Calculated properties

[HSE06] Sr5MgSe4S2 (C2/m) (remark: doubtful: it includes the strain energy of another functional's geometry): E_mix (ref. Sr5MgS6 and Sr5MgSe6, both C2/m) = 6.929 meV atom⁻¹